Calculated properties

We ran r²SCAN on CaAl2 (Imma, #74) and found that its heat of formation is -0.33 eV/atom. In experiments on CaAl2 (Fd-3m), the formation enthalpy is -0.346 eV/atom.

We ran r²SCAN on ZrPt7Ge2 (I4/mmm, #139) and found that its heat of formation is -0.73 eV/atom.

We ran r²SCAN on LaTiPt2Cu (I-4m2, #119) and found that its heat of formation is -0.81 eV/atom.

When C8H4Br6 (C2/c, #15) is calculated with r2SCAN+rVV10, the heat of formation is 0.10 eV/atom.

We ran r²SCAN on Au3In (P6_3/mmc, #194) and found that its heat of formation is -0.13 eV/atom.

When CaAu2GaSn (P4/nmm) is calculated with r²SCAN, the heat of formation is -0.55 eV/atom.

When TiIr4Zn2Ga (P4/mmm, #123) is calculated with r²SCAN, the heat of formation is -0.62 eV/atom.

We ran r²SCAN on Ba2Au5Ge (Imm2, #44) and found that its heat of formation is -0.59 eV/atom.

We ran r²SCAN on Ba2MgIn6 (P-3m1, #164) and found that its heat of formation is -0.47 eV/atom.

When Sr2GaGeSe5 (Cmc21) is calculated with r2SCAN+rVV10, the heat of formation is -1.29 eV/atom.

When SrZrPt (P4/nmm) is calculated with r²SCAN, the heat of formation is -0.79 eV/atom.

We ran r2SCAN+U on NaIn2UI6 (R3) and found that its heat of formation is -1.01 eV/atom.